Calculated properties

AuCuPd2 [#123] | r2SCAN meta-GGA | states at the Fermi level: 0.49 per eV per atom
Br6PdTc [#12] | r2SCAN+rVV10 | distance to the next valence band of its spin: 0.16 eV
Ba2Cu3P4 [#72] | r2SCAN meta-GGA | plasma frequency: 2.91 eV | rms Fermi velocity: 4.83 ×10⁵ m/s | resistivity times mean free path: 29.5 ×10⁻¹⁶ Ω m² | lowest plasma frequency: 2.34 eV | highest plasma frequency: 3.35 eV | resistivity times mean free path along best axis: 23.6 ×10⁻¹⁶ Ω m²
As3ScY2 [#139] | r2SCAN meta-GGA | energy of formation: -1.71 eV per atom